Computed values

Sn2Ni4Sr (#140), (101) slab, 13.7 Å slab; SG4; calculated band gap: 0.00 eV
TaGaBaO5 (#15), gallium-site lead, 1-in-4 replacement; WC; total magnetization of the cell: 0.998 μ_B; largest local magnetic moment (spin contribution): 0.169 μ_B
TaNbCo2P2 (Pmn21); SevenNet-l3i5 (machine-learned potential); volume per atom: 12.8 Å³ per atom
Zr6C3N (#5); DFT-r2SCAN; average DOS within approximately ±0.4 eV of the Fermi level: 0.428 states/eV per atom; shear modulus (VRH average): 114.4 GPa; E_VRH: 280.2 GPa; ΔH_mix relative to Zr3N2 (Immm) and Zr3C2 (Immm): -16.59 meV/atom; Poisson's ratio (Voigt–Reuss–Hill average): 0.225; longitudinal sound velocity vl (polycrystalline): 7.096 km/s
PtZr2Ge2 (#12); DFT-PBEsol; volume per atom: 17.8 Å³ per atom
Ru5NbTi4 (#123); DFT-r2SCAN; average DOS within approximately ±0.2 eV of the Fermi level: 0.369 states/eV per atom
SnNi2S3 (P-3m1); SevenNet-l3i5 (machine-learned potential); bulk modulus K: 57 GPa
HfSTe (#10), isolated sheet, number of layers: 1; PET-MAD-S 1.6+D3(BJ) (machine-learned potential); heat of formation: -1.34 eV per atom
Ir5Ru4 (#139), neutral ruthenium vacancy, 27 atoms per supercell; DFT-r2SCAN; average outward movement of the atoms coordinating the defect site: 0.020 angstrom; largest host-atom relaxation distance: 0.033 angstrom
Y2Mg6Ca (#191), (11-20) slab, 13.5 Å slab; DFT-r2SCAN; workfunction: 3.74 eV
Sr2AsI (#166), strontium-site bismuth, 1-in-14 replacement; MS-B86bl; total magnetization of the cell: 0.999 μ_B; largest local magnetic moment (spin contribution): 0.148 μ_B
D022 Al3Nb; DFT-r2SCAN; cell length a: 3.830 angstrom; c-axis length: 8.569 angstrom; mass density: 4.593 g/cm³; mean nearest-neighbour distance: 2.708 angstrom; smallest interatomic separation: 2.708 angstrom [lab value: a = 3.841, c = 8.641 Å; Al3Nb (tetragonal, I4/mmm): density 4.46 g/cm³ (theoretical density)]